DFT results

BaCuP (P63/mmc); HSE06 + spin-orbit coupling; undoped Seebeck coefficient (a, 300 K) 36 μV/K; undoped Seebeck coefficient (a, 600 K) 42 μV/K; undoped Seebeck coefficient (a, 900 K) 40 μV/K; undoped Seebeck coefficient (c, 300 K) -120 μV/K; undoped Seebeck coefficient (c, 600 K) -127 μV/K; undoped Seebeck coefficient (c, 900 K) -132 μV/K
Sr2PdPt2 (Immm); PBEsol + spin-orbit coupling; electron phonon coupling lambda 0.21; three lowest branches share of lambda 36 %; superconducting temperature 0.00 K; superconducting temperature anisotropic 0.00 K; Sommerfeld coefficient with phonon enhancement 5.4 mJ/(K² mol of formula units); states of both spins at Fermi level 0.38 per eV per atom